First-principles data

Within HSE06, the $\mathrm{N_{O}}$–$\mathrm{Li_{Zn}}$ center in monoclinic ZnGaInO$_4$ (space group P2/m, #10) (ordered alloy structure) is found to have a binding energy (positive if they attract) (Li_Zn(-1) + N_O(0) → Li_Zn–N_O(-1)) of 0.04 eV and a binding energy (positive if they attract) (Li_Zn(-1) + N_O(-1) → Li_Zn–N_O(-2)) of -0.70 eV.
Within r2SCAN+rVV10 with HSE06 band edges, $\mathrm{v_{Se}}$ in orthorhombic Cd$_4$Se$_3$S (space group Pmn2$_1$, #31) (Wyckoff position 2a at (0, 0.16, 0.62), chemical potentials most favourable to the defect) (remark: further charges may be stable) is found to have a formation energy with Fermi level in mid gap of 1.21 eV.
Within r2SCAN with HSE06 band edges, Ti vacancy in BaSr3Ti4O12 (space group I4mm) (remark: further charges may be stable; By its imaginary polar vibration the perfect crystal would distort at 0 K, and these numbers are for the undistorted form) is found to have a zero phonon line (electron capture at charge +1) of 2.26 eV, a relaxation energy (electron capture at charge +1) of 1.13 eV, a mean phonon energy (electron capture at charge +1) of 95 meV, a lower bound on the Huang Rhys factor (electron capture at charge +1) of 12.0, a classical barrier to nonradiative capture (electron capture at charge +1) of 0.28 eV and an emission peak if radiative (electron capture at charge +1) of 1.13 eV.
orthorhombic Sc$_3$Te (space group Cmcm, #63) was studied in r2SCAN, where its states at Fermi level with spin-orbit coupling equals 0.72 per eV per atom.
Within r2SCAN+rVV10, an orthorhombic TlF(201) slab (space group Pbcm, #57) (Tl termination above F, Tl and F, from the bulk band edges) is found to have an electron affinity of 2.82 eV.
Within r2SCAN with HSE06 band edges, $\mathrm{Al_{Se}}$ in chalcopyrite AlCuSe$_2$ is found to have a zero phonon line (electron capture at charge +1) of 1.19 eV, a relaxation energy (electron capture at charge +1) of 0.19 eV, a mean phonon energy (electron capture at charge +1) of 28 meV, a lower bound on the Huang Rhys factor (electron capture at charge +1) of 6.9, a classical barrier to nonradiative capture (electron capture at charge +1) of 1.31 eV and an emission peak if radiative (electron capture at charge +1) of 1.00 eV.
F on O's site in WO3 (space group P21/c) (site 4e at 0.04 0.54 0.28) was studied in r2SCAN with HSE06 band edges, where its transition level below conduction band (+1/0) equals 0.02 eV.
Within r2SCAN with HSE06 band edges, $\mathrm{Mg_{Ga}}$ in alpha-Ga$_2$O$_3$ (space group R$\bar{3}$c, #167) (optimal growth conditions for forming the defect) is found to have a formation energy with Fermi level in mid gap of 0.92 eV.